Calculated properties

Calculations on In3PAs2 in I-4m2 with r²SCAN (remark: without LO-TO splitting) yield a highest optical phonon frequency at Γ of 303 cm-1. Calculations on CdVPd$_2$ in P4/mmm, no. 123 with PET-OMAD-S (machine-learned potential) (remark: without LO-TO splitting) yield a highest optical phonon frequency at Γ of 253 cm-1.